{"formula": "α-cristobalite SiO2(101) surface with 4.9 single silanol groups per nm²", "case": "band of the O-C stretch of CH3 bonded to O (mixed with the Hf-O stretch of O bonded to C and Hf; the highest in wavenumber of 3 such; one mode per cell) at the reacting site after the step O-H* + Hf(OMe)4 → O-Hf(OMe)3* + MeOH, 1.6 nm² cell", "xc": "PBEsol", "remark": "the product may have lower forms", "average interatomic distance in the bonds that stretch [Å]": 1.394}
{"formula": "otherwise hydrogen-saturated 2×1 silicon (001) surface", "case": "band of the Si-H stretch of SiH2 bonded to Cl and Ge (2 modes per cell) at the reacting site after the step SiH2Cl2(g) → SiH2Cl* + Cl* (at neighbouring atoms of two dimers in one row (bare Ge and bare Ge)), 2.4 nm² cell", "xc": "PBEsol", "remark": "the product may have lower forms", "average interatomic distance in the bonds that stretch [Å]": 1.499}